formula; space group; case; functional; remark; result
osmium; #194; free-standing (11-20) slab, 3.01 nm thick,, 22 atomic layers, 300 K, current along [0001]; r²SCAN; "not checked against measurements; magnetic here, unlike the bulk, perhaps spuriously; functionals differ widely on its moments"; "width-normalised ballistic conductance for a chemical potential shift of -0.2 eV 40.8 G₀/nm; width-normalised ballistic conductance for a chemical potential shift of -0.1 eV 37.3 G₀/nm; width-normalised ballistic conductance for a chemical potential shift of +0.1 eV 36.8 G₀/nm; width-normalised ballistic conductance for a chemical potential shift of +0.2 eV 36.3 G₀/nm"
amorphous In-Ga-Zn oxide (In:Ga:Zn = 1:1:2); -; "Zn atom (bonded to 5 O; to 4 O without the defect; 3.82 Å from the defect) at an O vacancy (charge +2; the missing O was bonded to 1 In and 2 Zn; nearest metals Zn at 2.0 Å, Zn at 2.4 Å, In at 2.7 Å, Ga at 3.1 Å and Ga at 3.5 Å)"; r²SCAN; "such values missed their lab check; a learned potential made the glass"; "⁶⁷Zn quadrupole coupling constant (C_Q) 24.4 MHz; ηQ 0.17"
monoclinic arsenic selenide; -; arsenic-site chromium, on the 4e site with 3 Se neighbours at a mean 2.42 Å, with the pure elements as reservoirs; r2SCAN+rVV10 with HSE06 band edges; not checked against measurements; "energy of defect formation with the Fermi level at the gap centre -0.43 eV; stable charge state q at midgap EF 0.00 e"
amorphous In-Zn oxide (In:Zn = 1:2); -; "Zn atom (bonded to 3 O; to 4 O without the defect; 2.09 Å from the defect) at an O vacancy (charge +2; the missing O was bonded to 4 Zn; nearest metals Zn at 2.0 Å, Zn at 2.1 Å, Zn at 2.3 Å, Zn at 2.5 Å and Zn at 3.5 Å)"; r²SCAN; "such values missed their lab check; a learned potential made the glass; includes a lasting rearrangement of the glass"; "⁶⁷Zn quadrupole coupling constant (C_Q) 52.8 MHz; ηQ 0.61"
reaction SiH3N(CH3)2* → N(CH3)2* + SiH3* on Ru/Si-terminated CsCl-type RuSi(110) precovered with 12.3 F per nm²; -; 0.97 nm² cell; rev-vdW-DF2; "this method missed its lab check on clean surfaces' barriers; the layer has a lower arrangement that the search missed; the surface itself rearranges; counts from the reactant's rearranged layer; the top may be too high, as its layer is in a higher form than the reactant's; may include a further rebuilding of the surface; only an estimate, as no saddle converged"; "apparent activation barrier, referenced to the gas-phase reactant 4.60 eV; difference in gas-referenced transition-state energy between the covered and clean surfaces (covered − clean) 5.60 eV"
aqueous conversion of [Sn(CH2N5)(OH)(H2O)2] (distorted seesaw, singlet, ligand bound by 1 ring N) to [Sn(CH2N5)(OH)(H2O)] (trigonal pyramidal, singlet, ligand bound by 1 ring N); -; "balanced by liquid water; ligand, in any protonation state: 5-aminotetrazolate"; r2SCAN-D4/SMD//B3LYP-D4 with no outer waters; not checked against measurements; ΔG° at 25 °C -3.9 kJ mol⁻¹
ligand redistribution ZrHCl3(g) + AlH3(g) → ZrH2Cl2(g) + AlH2Cl(g); -; -; ωB97M-V//ωB97X-D3(BJ); not checked against measurements; "enthalpy of reaction at 298 K 45.1 kJ mol⁻¹; Gibbs free energy of the products relative to the reactants at 100 °C and 1 bar 38.1 kJ mol⁻¹; Gibbs free energy of the products relative to the reactants at 200 °C and 1 bar 35.8 kJ mol⁻¹; Gibbs free energy of the products relative to the reactants at 300 °C and 1 bar 33.4 kJ mol⁻¹; Gibbs free energy of the products relative to the reactants at 400 °C and 1 bar 31.0 kJ mol⁻¹"
Hf_Cu substitutional defect in amorphous Cu50Zr50; -; mean over sites; r²SCAN; a learned potential made the glass; "local magnetic moment of Hf 0 Bohr magnetons; NN distance around Hf 2.56 Å"